DFT results

Formula & System & Method & Remark & Result \\
\hline
CH3OH(ads) → CH2OH(ads) + H(ads) on Mo(110) at a F precoverage of 10.7 nm⁻² & 1.12 nm² of surface per periodic cell & optB88-vdW//rev-vdW-DF2 & the same calculation in rev-vdW-DF2 missed its lab check on clean surfaces' barriers; the layer has a lower arrangement that the search missed; the barrier may be too high, as the path starts above the reactants' lowest state; counts from the reactant's rearranged layer; the top may be too high, as its layer is in a higher form than the reactant's; any barrier to entering the layer is left out & transition-state energy relative to the gas-phase reactant 0.18 eV \\
reaction Ru(EtCp)(dmpd)* → Ru(EtCp)* + dmpd* on Ru(0001) precovered with 5.0 O per nm² & 1.59 nm² cell, dmpd: 2,4-dimethylpentadienyl & RPBE//rev-vdW-DF2 & the barrier may be too high, as the path starts above the reactants' lowest state; the path may rise further; only an estimate, as no saddle converged & transition-state energy relative to the gas-phase reactant 3.20 eV \\
iodine transfer from adsorbed SiI3N(C(CH3)(NCH3))(CH3) to the Si-terminated (111) face of CoSi2 (forming SiI2N(C(CH3)(NCH3))(CH3)* + I*) & - & optB88-vdW//rev-vdW-DF2 & the same calculation in rev-vdW-DF2 missed its lab check & transition-state energy relative to the gas-phase reactant -0.65 eV \\
reaction Ni(acac)2* → Ni(CH3C(O)CC(CH3)O)(acac)* + H* on Al/Ni-terminated NiAl(110) precovered with 7.3 CH3 per nm² & 1.64 nm² cell, acac: acetylacetonate & RPBE//rev-vdW-DF2 & - & transition-state energy relative to the gas-phase reactant 4.54 eV \\
reaction AlH3(N(CH3)3)* → AlH2(N(CH3)3)* + H* on Al-terminated θ-CuAl2(001) precovered with 21.9 Cu per nm² & 1.46 nm² of surface per periodic cell & RPBE//rev-vdW-DF2 & the layer has a lower arrangement that the search missed; the barrier may be far too high, as the path may not begin at the reactant's lowest pose; the surface itself rearranges; counts from the reactant's rearranged layer; the top may be too high, as its layer is in a higher form than the reactant's; the layer is metastable & transition-state energy relative to the gas-phase reactant -0.46 eV; transition-state destabilisation relative to the clean surface, both energies referenced to the gas (positive = less stable) -0.07 eV \\
SiHBr3* → SiBr3* + H* on the Si-terminated tetragonal MoSi2(112) surface & - & RPBE//rev-vdW-DF2 & - & transition-state energy relative to the gas-phase reactant 0.80 eV \\
reaction Rh(acac)(cod)* → Rh(cyclo[CH2CH2CHCHCH2CHCHCH])(acac)* + H* on Rh(111) precovered with 2.5 CH3 per nm² & 1.57 nm² cell, acac: acetylacetonate, cod: 1,5-cyclooctadiene & rev-vdW-DF2 & this method missed its lab check on clean surfaces' barriers; the search may have missed a lower arrangement of the layer; any barrier to entering the layer is left out & transition-state energy relative to the gas-phase reactant -1.63 eV \\
O2* → 2 O* on EtCp-precovered Ir(111) (1.9 EtCp/nm²) & 1.61 nm² of surface per periodic cell & r²SCAN+rVV10//rev-vdW-DF2 & the same calculation in rev-vdW-DF2 missed its lab check on clean surfaces' barriers; any barrier to entering the layer is left out & transition-state energy relative to the gas-phase reactant -1.45 eV \\